First-principles data

At the SG4 level, Zr substituting for Hf in ordered Hf0.5Ti0.5In0.5Al0.5 [P4mm, #99] (substituted fraction x = 1/8) shows a substitution energy of -0.23 eV.
At the SCAN level, Sr2Pd3Au3Ga2 [C2/m, #12] (remark: doubtful) shows an extinction coefficient at 589 nm of 3.551.
According to GGA-PBEsol, Y6RhZn5 [Cmmm] has a bulk modulus of 74 GPa.
According to GGA-PBEsol, a neutral Ga vacancy (next to 4 P) in Ga8P5Sb3 [R3] (32-atom cell, from the pure elements) has a formation energy of 2.29 eV.